gaseous Si(OMe)3(OtBu) / PBE0-D3(BJ) / shortest Si-O bond length (center to ligand): 1.618 Å / longest silicon-oxygen distance from centre to ligand: 1.628 Å / IAO atomic charge at the Si centre: 1.81 e / Bader charge of the central Si atom: 3.27 e
gaseous Si(O)H(OH)⁺, doublet, cation of: hydrido(hydroxo)oxosilicon / ωB97X-D3(BJ) / shortest Si–O bond length (central atom to ligand): 1.558 Å / maximum Si–O distance (central atom to ligand): 1.623 Å / silicon–hydrogen distance (centre to ligand): 1.459 Å / narrowest H–Si–O angle: 118 ° / maximum H-Si-O angle: 121 ° / bond angle ∠(O–Si–O): 122 °